First-principles data

compound  symmetry  case  functional  share of the heat-carrying phonons' scattering that is by four-phonon collisions at 300 K by the Boltzmann equation in r2SCAN+U [%]  free path beyond which half of the heat is carried at 300 K by the Boltzmann equation in r2SCAN+U [nm]
CuSeO3  Pbca  temperature: 300  r²SCAN+U  8.0  32.3
orthorhombic Na₂CuO₂  Immm  temperature: 300  r²SCAN+U  9.0  34.2